the reaction HCOOH* + O* → HCOO* + OH* on Mo(110) was studied in r²SCAN+rVV10//rev-vdW-DF2 (remark: the same calculation in rev-vdW-DF2 missed its lab check), where its activation barrier from the separately adsorbed reactants equals 0.23 eV.

the reaction acac* + HI* → Hacac* + I* on Ru(0001) (Hacac: acetylacetone (enol), acac: acetylacetonate) was studied in r²SCAN+rVV10//rev-vdW-DF2 (remark: the same calculation in rev-vdW-DF2 missed its lab check; a lower minimum lies just before the saddle; the top lies below the separated reactants or products), where its activation barrier from the separately adsorbed reactants equals -0.12 eV.

Within RPBE//rev-vdW-DF2, the reaction Rh(EtCp)(cod)* + O* → Rh(cyclo[CCH2CH2CHCHCH2CH2CH])(EtCp)* + OH* on Rh(211) (cod: 1,5-cyclooctadiene) (remark: the barrier may be far too high, as the path may not begin at the reactant's lowest pose) is found to have an activation barrier from the separately adsorbed reactants of 1.15 eV.

Within RPBE//rev-vdW-DF2, the step in which adsorbed CCH2CH2CHCCH2CHC and adsorbed O react to give adsorbed CCH2CH2CCCH2CHC and adsorbed OH on Ir(211) is found to have an activation barrier from the separately adsorbed reactants of 1.53 eV.